Calculated properties

r2SCAN+rVV10 predicts that a surface N atom (bonded to H and 2 Si, and to B of the adsorbate; donating an H bond to N; 1.0 Å below the adsorbate-free surface's top heavy atom) beside intact adsorbed BCl3 on amorphous Si3N4 with 4.3 NH2 and 4.3 NH per nm² (coverage 0.86 per nm²) (remark: one small patch, and a learned potential made the glass; the surface is metastable, as it has a lower form) has a length of the N–H bond of 1.03 angstrom, a length of the N–Si bond of 1.86 angstrom, an interatomic distance of the N-B bond (substrate to adsorbate) of 1.55 angstrom and a H···N distance as donor D in D–H···N of 2.32 angstrom.